{"compound": "MgW2", "space_group": "Fd-3m", "method": "PET-OMAD-S (machine-learned potential)", "bulk modulus [GPa]": 177}